Simulation summary

Crystal; Space group; System; Theory; Remark; Average electron effective mass [m0]
monoclinic ordered Mg0.5Zn0.5O; Cm; ε_[001] = +4.5%, uniaxial; PW91; -; 0.26
Zr3GeO8; Pmmm; +3% uniaxial strain along [010], other dimensions held; r²SCAN; -; 0.36
CdZrO3; R3c; -; AM05; -; 0.41
monoclinic ordered YScAl0.5In0.5N3; P2/m; (001) biaxial strain, ε = -4.5%; PBEsol; doubtful: the gap is so narrow that the bands may be inverted; 0.33
Ga2AlN3; Cc; -1% biaxial strain in the (001) plane; PBE; -; 0.21
trigonal ordered In0.5Sc0.5N; P3m1; -; WC; -; 0.20
NaCrSSe; R3m; -; revPBE; -; 0.46
orthorhombic zirconium silicate; Pmma; -; r²SCAN; -; 0.95